{"formula": "one Bi adatom at the A step of Ru(0001), the step with a square microfacet", "xc": "r²SCAN+rVV10", "remark": "this method missed its lab check on barriers; the slab's magnetism may be an artefact", "hopping activation energy on the upper side of the step, on the terrace [eV]": 0.147, "hopping activation energy along the base of the step [eV]": 0.486, "descent saddle-point energy for the hop mechanism, relative to the upper-edge adsorption site [eV]": 0.444, "step-edge (Ehrlich–Schwoebel) barrier for interlayer hopping, descent saddle minus terrace saddle [eV]": 0.404}
{"formula": "isolated Ti(ads) at step B (triangular microfacet) of Pd(111)", "xc": "RPBE", "remark": "the same calculation in r2SCAN+rVV10 missed its lab check on barriers; the adatom is metastable, as it's lower once it enters or rearranges the surface; the slab's magnetism may be an artefact", "hopping activation energy on the upper side of the step, on the terrace [eV]": 0.074, "hopping activation energy along the base of the step [eV]": 0.210, "descent saddle-point energy for the hop mechanism, relative to the upper-edge adsorption site [eV]": 1.084, "step-edge (Ehrlich–Schwoebel) barrier for interlayer hopping, descent saddle minus terrace saddle [eV]": 1.010}
{"formula": "one Ti adatom at the A step of Pt(111), the step with a square microfacet", "xc": "DFT (PBEsol)", "remark": "the same calculation in r2SCAN+rVV10 missed its lab check on barriers", "hopping activation energy on the upper side of the step, on the terrace [eV]": 0.238, "hopping activation energy along the base of the step [eV]": 0.878, "descent saddle-point energy for the hop mechanism, relative to the upper-edge adsorption site [eV]": 0.842, "step-edge (Ehrlich–Schwoebel) barrier for interlayer hopping, descent saddle minus terrace saddle [eV]": 0.622, "step-edge exchange barrier for downward transport, referenced to the adatom at the upper edge [eV]": 0.197, "ESB for descent by exchange (descent transition state relative to terrace transition state) [eV]": -0.023}
{"formula": "one Sb adatom at the A step of Ag(111), the step with a square microfacet", "xc": "RPBE", "remark": "the same calculation in r2SCAN+rVV10 missed its lab check on barriers", "hopping activation energy on the upper side of the step, on the terrace [eV]": 0.064, "hopping activation energy along the base of the step [eV]": 0.369, "descent saddle-point energy for the hop mechanism, relative to the upper-edge adsorption site [eV]": 0.602, "step-edge (Ehrlich–Schwoebel) barrier for interlayer hopping, descent saddle minus terrace saddle [eV]": 0.421, "step-edge exchange barrier for downward transport, referenced to the adatom at the upper edge [eV]": 0.050, "ESB for descent by exchange (descent transition state relative to terrace transition state) [eV]": -0.131}
{"formula": "a single Nb adatom at a close-packed step of Mo(110)", "xc": "DFT (PBEsol)", "remark": "the same calculation in r2SCAN+rVV10 missed its lab check on barriers", "hopping activation energy on the upper side of the step, on the terrace [eV]": 0.489, "hopping activation energy along the base of the step [eV]": 0.570, "descent saddle-point energy for the hop mechanism, relative to the upper-edge adsorption site [eV]": 1.545, "step-edge (Ehrlich–Schwoebel) barrier for interlayer hopping, descent saddle minus terrace saddle [eV]": 1.445, "step-edge exchange barrier for downward transport, referenced to the adatom at the upper edge [eV]": 0.646, "ESB for descent by exchange (descent transition state relative to terrace transition state) [eV]": 0.546}
{"formula": "a single Cu adatom at a close-packed step of Ni(100)", "xc": "RPBE", "remark": "the same calculation in r2SCAN+rVV10 missed its lab check on barriers", "hopping activation energy on the upper side of the step, on the terrace [eV]": 0.482, "hopping activation energy along the base of the step [eV]": 0.292, "descent saddle-point energy for the hop mechanism, relative to the upper-edge adsorption site [eV]": 0.670, "step-edge (Ehrlich–Schwoebel) barrier for interlayer hopping, descent saddle minus terrace saddle [eV]": 0.183, "step-edge exchange barrier for downward transport, referenced to the adatom at the upper edge [eV]": 0.937, "ESB for descent by exchange (descent transition state relative to terrace transition state) [eV]": 0.450}
{"formula": "isolated Nb(ads) at step B (triangular microfacet) of Au(111)", "xc": "r²SCAN+rVV10", "remark": "this method missed its lab check on barriers", "hopping activation energy on the upper side of the step, on the terrace [eV]": 0.157}
{"formula": "isolated Ta(ads) at step B (triangular microfacet) of Ir(111)", "xc": "DFT (PBEsol)", "remark": "the same calculation in r2SCAN+rVV10 missed its lab check on barriers", "hopping activation energy on the upper side of the step, on the terrace [eV]": 0.558, "hopping activation energy along the base of the step [eV]": 0.867, "descent saddle-point energy for the hop mechanism, relative to the upper-edge adsorption site [eV]": 1.009, "step-edge (Ehrlich–Schwoebel) barrier for interlayer hopping, descent saddle minus terrace saddle [eV]": 0.531, "step-edge exchange barrier for downward transport, referenced to the adatom at the upper edge [eV]": 0.480, "ESB for descent by exchange (descent transition state relative to terrace transition state) [eV]": 0.002}
{"formula": "one Zr adatom at the A step of Cu(111), the step with a square microfacet", "xc": "RPBE", "remark": "the same calculation in r2SCAN+rVV10 missed its lab check on barriers; the adatom is metastable, as it's lower once it enters or rearranges the surface", "hopping activation energy on the upper side of the step, on the terrace [eV]": 0.043, "hopping activation energy along the base of the step [eV]": 0.208, "descent saddle-point energy for the hop mechanism, relative to the upper-edge adsorption site [eV]": 0.951, "step-edge (Ehrlich–Schwoebel) barrier for interlayer hopping, descent saddle minus terrace saddle [eV]": 1.022, "step-edge exchange barrier for downward transport, referenced to the adatom at the upper edge [eV]": 0.016, "ESB for descent by exchange (descent transition state relative to terrace transition state) [eV]": 0.088}
{"formula": "isolated Ta adatom at a close-packed step edge of V(110)", "xc": "RPBE", "remark": "the same calculation in r2SCAN+rVV10 missed its lab check on barriers; the adatom is metastable, as it's lower once it enters or rearranges the surface", "hopping activation energy on the upper side of the step, on the terrace [eV]": 0.220, "hopping activation energy along the base of the step [eV]": 0.268, "descent saddle-point energy for the hop mechanism, relative to the upper-edge adsorption site [eV]": 1.603, "step-edge (Ehrlich–Schwoebel) barrier for interlayer hopping, descent saddle minus terrace saddle [eV]": 1.500, "step-edge exchange barrier for downward transport, referenced to the adatom at the upper edge [eV]": 0.103, "ESB for descent by exchange (descent transition state relative to terrace transition state) [eV]": 0.000}
{"formula": "isolated Mn(ads) at step B (triangular microfacet) of Mg(0001)", "xc": "DFT (PBEsol)", "remark": "the same calculation in r2SCAN+rVV10 missed its lab check on barriers", "hopping activation energy on the upper side of the step, on the terrace [eV]": 0.023, "hopping activation energy along the base of the step [eV]": 0.188, "descent saddle-point energy for the hop mechanism, relative to the upper-edge adsorption site [eV]": 0.297, "step-edge (Ehrlich–Schwoebel) barrier for interlayer hopping, descent saddle minus terrace saddle [eV]": 0.274, "step-edge exchange barrier for downward transport, referenced to the adatom at the upper edge [eV]": 0.023, "ESB for descent by exchange (descent transition state relative to terrace transition state) [eV]": 0.000}
{"formula": "isolated Mo adatom at a close-packed step edge of Nb(110)", "xc": "r²SCAN+rVV10", "remark": "this method missed its lab check on barriers; the adatom is metastable, as it's lower once it enters or rearranges the surface; the slab's magnetism may be an artefact", "hopping activation energy on the upper side of the step, on the terrace [eV]": 0.372, "hopping activation energy along the base of the step [eV]": 0.369, "descent saddle-point energy for the hop mechanism, relative to the upper-edge adsorption site [eV]": 1.654, "step-edge (Ehrlich–Schwoebel) barrier for interlayer hopping, descent saddle minus terrace saddle [eV]": 1.055, "step-edge exchange barrier for downward transport, referenced to the adatom at the upper edge [eV]": 0.171, "ESB for descent by exchange (descent transition state relative to terrace transition state) [eV]": -0.428}
{"formula": "isolated Ag(ads) at step B (triangular microfacet) of Al(111)", "xc": "RPBE", "remark": "the same calculation in r2SCAN+rVV10 missed its lab check on barriers", "hopping activation energy on the upper side of the step, on the terrace [eV]": 0.064, "hopping activation energy along the base of the step [eV]": 0.367, "descent saddle-point energy for the hop mechanism, relative to the upper-edge adsorption site [eV]": 0.116, "step-edge (Ehrlich–Schwoebel) barrier for interlayer hopping, descent saddle minus terrace saddle [eV]": 0.001, "step-edge exchange barrier for downward transport, referenced to the adatom at the upper edge [eV]": 0.121, "ESB for descent by exchange (descent transition state relative to terrace transition state) [eV]": 0.006}
{"formula": "one Mg adatom at the A step of Hf(0001), the step with a square microfacet", "xc": "DFT (PBEsol)", "remark": "the same calculation in r2SCAN+rVV10 missed its lab check on barriers", "hopping activation energy on the upper side of the step, on the terrace [eV]": 0.080, "hopping activation energy along the base of the step [eV]": 0.244, "descent saddle-point energy for the hop mechanism, relative to the upper-edge adsorption site [eV]": 0.623, "step-edge (Ehrlich–Schwoebel) barrier for interlayer hopping, descent saddle minus terrace saddle [eV]": 0.712, "step-edge exchange barrier for downward transport, referenced to the adatom at the upper edge [eV]": 1.072, "ESB for descent by exchange (descent transition state relative to terrace transition state) [eV]": 1.160}